Computed values

The (11-20) surface of HfAuGa in P-6m2, #187 (6.7 Å thick film) was studied in vdW-DF2, where its D(E) averaged from about 0.4 eV below to about 0.4 eV above E_F equals 0.782 states/eV per atom.

The Ti_Sc defect in Sc4Ir7Si6 in Im-3m, #229 (substitution level 1/8) was studied in LAK, where its D(E) averaged from about 0.4 eV below to about 0.4 eV above E_F equals 0.399 states/eV per atom.

Within r2SCAN meta-GGA, Hf2S2SeTe in P3m1, #156 is found to have a D(E) averaged from about 0.4 eV below to about 0.4 eV above E_F of 0.167 states/eV per atom.

Within GGA-PBEsol, the (111) surface of pyrite-type PdSb2 (11.2 Å thick film) is found to have a D(E) averaged from about 0.4 eV below to about 0.4 eV above E_F of 0.446 states/eV per atom.

Ta2VNb3C6 in C2/m, #12 was studied in revPBE, where its D(E) averaged from about 0.4 eV below to about 0.4 eV above E_F equals 0.377 states/eV per atom.

The Lu_Ni^× defect in LuNi4Sn in F-43m, #216 (supercell size: 24 atoms) was studied in GGA-PBE, where its D(E) averaged from about 0.4 eV below to about 0.4 eV above E_F equals 0.818 states/eV per atom.

Rh3Se8 in R-3 was studied in revPBE, where its D(E) averaged from about 0.4 eV below to about 0.4 eV above E_F equals 0.286 states/eV per atom.

Within GGA-PBEsol, the Hf_Ta defect in ZrTaC2 in R-3m, #166 (substitution level 1/7) is found to have a D(E) averaged from about 0.4 eV below to about 0.4 eV above E_F of 0.266 states/eV per atom.

ZrTiSi4 in Amm2, #38 was studied in r2SCAN meta-GGA, where its D(E) averaged from about 0.4 eV below to about 0.4 eV above E_F equals 0.250 states/eV per atom.

Within GGA-PBEsol, the (10-10) surface of WN in P63/mmc (9.8 Å film) is found to have a D(E) averaged from about 0.4 eV below to about 0.4 eV above E_F of 0.466 states/eV per atom.

Within GFN1-xTB (tight binding), the P_C defect (site 4 of 4) in Si7C4Ge3 in R3m, #160 (doped with 25% phosphorus) is found to have a D(E) averaged from about 0.4 eV below to about 0.4 eV above E_F of 0.198 states/eV per atom.

Within GGA-PBEsol, the Vac_Pd^× defect (8-fold site) in LaPd5 in P6/mmm, #191 (supercell size: 36 atoms) is found to have a D(E) averaged from about 0.4 eV below to about 0.4 eV above E_F of 0.710 states/eV per atom.

Within GGA-PBEsol, Li2Si in R-3m, #166 is found to have a D(E) averaged from about 0.4 eV below to about 0.4 eV above E_F of 0.187 states/eV per atom.

Within AM05, the P_N defect (next to 3 Hf and 3 Nb) in Hf2Zr2NbN5 in R3m, #160 (substitution level 1/20) is found to have a D(E) averaged from about 0.4 eV below to about 0.4 eV above E_F of 0.323 states/eV per atom.

The Ni_Pt defect in orthorhombic PtSi in Pnma, #62 (substitution level 1/16) was studied in r2SCAN meta-GGA, where its D(E) averaged from about 0.4 eV below to about 0.4 eV above E_F equals 0.237 states/eV per atom.

The Pb_In defect in InLiO in Cmmm, #65 (1 in every 8, with -0.8% equibiaxial strain parallel to (110) in the ordered crystal's frame) was studied in GGA-PBEsol, where its D(E) averaged from about 0.4 eV below to about 0.4 eV above E_F equals 0.150 states/eV per atom.